* CrCu2Ba2F12 (P-1): r²SCAN+U net spin moment 0.00 Bohr magnetons per atom
* Magnéli phase Ti6O11: r²SCAN+U net spin moment 0.00 Bohr magnetons per atom